formula & case & theory & remark & E(+2/+1) − EV, with EV of amorphous InGaZn₄O₇ [eV] & E(+1/0) − EV, with EV of amorphous InGaZn₄O₇ [eV] \\
\hline
interstitial O near the interface of amorphous HfO2 on amorphous InGaZn4O7 & 4.0 Å into the amorphous InGaZn4O7 from interface 2, bonded to 1 O at charge +2, bonded to 4 Zn at charge -2 & r²SCAN & one site in one model; the glass itself may hold the carrier; not converged with the cell's size; the same calculation in HSE06 missed its lab check & 0.37 & 0.43 \\